Calculations on Al2 As1 Ga1 P2 (P3m1, trigonal) with DFT-r2SCAN yield a volume of 21.2 Å3/atom.